{"compound": "Ga₂Al₃N₅", "space_group": "R3m, No. 160", "method": "SG4", "m_e* [m0]": 0.24}
{"compound": "MgAg₂SiS₄", "space_group": "I4̄2m, No. 121", "method": "r²SCAN+D3(BJ)", "m_e* [m0]": 0.26}
{"compound": "LiAgS", "space_group": "F4̄3m, No. 216", "method": "rSCAN", "m_e* [m0]": 0.17}
{"compound": "CdHg₃S₃Se", "space_group": "R3m, No. 160", "method": "hybrid DFT (HSE06)", "m_e* [m0]": 0.05}
{"compound": "Mg4SnZnO6", "space_group": "C2/m", "method": "r²SCAN+D3(BJ)-ATM", "m_e* [m0]": 0.76}
{"compound": "In₄GaAl₃As₈", "space_group": "I4̄m2, No. 119", "method": "hybrid DFT (HSE06)", "m_e* [m0]": 0.08}
{"compound": "FrBaF₃", "space_group": "R3c, No. 161", "method": "DFT (r2SCAN)", "m_e* [m0]": 0.43}
{"compound": "CsK2Tl2H5", "space_group": "C2/m", "method": "DFT (r2SCAN)", "m_e* [m0]": 0.47}
{"compound": "Zn₂AlPN₄", "space_group": "I4̄, No. 82", "method": "DFT (r2SCAN)", "m_e* [m0]": 0.35}
{"compound": "NaAlSe2S", "space_group": "Cm", "method": "hybrid DFT (HSE06)", "m_e* [m0]": 0.17}
{"compound": "Pb₅SnS₄Se₂", "space_group": "P3̄m1, No. 164", "method": "mTASK", "m_e* [m0]": 0.22}
{"compound": "Ag4TiTe4", "space_group": "I-42m", "method": "r²SCAN+rVV10", "m_e* [m0]": 0.92}
{"compound": "magnesium orthogermanate", "space_group": "P3̄m1, No. 164", "method": "DFT (LDA)", "m_e* [m0]": 0.37}
{"compound": "TlBr₂I", "space_group": "C2/m, No. 12", "method": "DFT (r2SCAN)", "m_e* [m0]": 0.48}
{"compound": "Sc₃In₃BN₇", "space_group": "R3m, No. 160", "method": "DFT (r2SCAN)", "m_e* [m0]": 0.37}
{"compound": "NaCl-type sodium bromide", "system": "uniaxially strained by -2% along [110]", "method": "DFT (PBEsol)", "m_e* [m0]": 0.31}
{"compound": "Na₃VO₈", "space_group": "I4̄2m, No. 121", "method": "mTASK", "remark": "doubtful", "m_e* [m0]": 4.85}
{"compound": "ZnAlGaSe₂STe", "space_group": "P1, No. 1", "method": "DFT (r2SCAN)", "m_e* [m0]": 0.22}
{"compound": "InGaAlN₃", "space_group": "Cm, No. 8", "method": "hybrid DFT (HSE06)", "m_e* [m0]": 0.20}
{"compound": "BaAsBS₄", "space_group": "C2/m, No. 12", "method": "DFT (PBEsol)", "m_e* [m0]": 0.82}
{"compound": "CsNa₂Sb", "space_group": "Fm3̄m, No. 225", "method": "AM05", "remark": "doubtful", "m_e* [m0]": 0.08}
{"compound": "Sr₃PbTe₄", "space_group": "Pmmm, No. 47", "method": "r²SCAN+rVV10", "m_e* [m0]": 0.18}
{"compound": "K₄PdPtS₄", "space_group": "Cm, No. 8", "method": "r²SCAN+D3(BJ)-ATM", "m_e* [m0]": 0.96}
{"compound": "Mg3Ga3Si2TaO14", "space_group": "P321", "method": "r²SCAN+D3(BJ)", "m_e* [m0]": 0.62}
{"compound": "Zn₃GaAlO₆", "space_group": "R3m, No. 160", "method": "DFT (r2SCAN)", "m_e* [m0]": 0.26}
{"compound": "Zn₂Cd₂Se₂TeS", "space_group": "P1, No. 1", "method": "DFT (PBEsol)", "m_e* [m0]": 0.08}
{"compound": "AgCuIn₂Te₄", "space_group": "I4̄2m, No. 121", "method": "hybrid DFT (HSE06)", "m_e* [m0]": 0.07}
{"compound": "CdVO3", "space_group": "Cmcm", "method": "r²SCAN+D3(BJ)-ATM", "m_e* [m0]": 0.88}
{"compound": "Cs₃LaIn₂S₆", "space_group": "Cm, No. 8", "method": "DFT (r2SCAN)", "m_e* [m0]": 0.34}
{"compound": "Cs₂KInBr₂Cl₂", "space_group": "P2/m, No. 10", "method": "DFT (LDA)", "m_e* [m0]": 0.61}
{"compound": "Co₂P₂SeS", "space_group": "P2₁, No. 4", "method": "LDA+U", "remark": "doubtful", "m_e* [m0]": 2.03}
{"compound": "BaSrSn₂S₄", "space_group": "P2/m, No. 10", "method": "DFT (PBEsol)", "m_e* [m0]": 0.26}